crystal; space group; method; result
Ba5SbSi2; I4/mcm; DFT-r2SCAN; "⟨V_Bader⟩(Ba) 33.4 Å^3; ⟨V_Bader⟩(Si) 40.9 Å^3; ⟨V_Bader⟩(Sb) 58.1 Å^3"
Ca2InN2; C2/m; DFT-r2SCAN; "⟨V_Bader⟩(Ca) 13.2 Å^3; ⟨V_Bader⟩(In) 26.2 Å^3; ⟨V_Bader⟩(N) 17.1 Å^3"
Bi2Cs2S6U; C2/m; r2SCAN+rVV10; "⟨V_Bader⟩(Cs) 37.7 Å^3; ⟨V_Bader⟩(Bi) 22.2 Å^3; ⟨V_Bader⟩(U) 19.9 Å^3; ⟨V_Bader⟩(S) 32.5 Å^3"
SrCdB2O5; C2/c; DFT-r2SCAN; "⟨V_Bader⟩(Sr) 16.3 Å^3; ⟨V_Bader⟩(Cd) 14.3 Å^3; ⟨V_Bader⟩(B) 1.6 Å^3; ⟨V_Bader⟩(O) 14.6 Å^3"